DFT results

At the DFT (LDA) level, In2Ga2As2BiSb [Pm] shows a mixing enthalpy with respect to R3m InGaAsBi and R3m InGaAsSb of 1.209 meV/atom.

At the DFT-PBEsol level, a slab cut parallel to the (010) plane of PbCO₃ (t ≈ 8 Å, outermost O atoms replaced with S) shows an average nearest-neighbor distance ⟨d_NN⟩ of 1.581 Å, a distance between the outermost atomic planes of 8.187 Å and a distance from a substituted site to the nearest host atom in the film of 1.706 Å.

According to DFT (r2SCAN), orthorhombic PtSi [Pnma, orthorhombic] has a D(E) averaged from about 0.2 eV below to about 0.2 eV above E_F of 0.217 states/eV per atom.

According to DFT-PBE, trigonal CdMnTe₂(112̄0) [P3m1, trigonal] (4.5 Å thick film) (remark: not the ground state) has an electron affinity (EA) of 4.00 eV.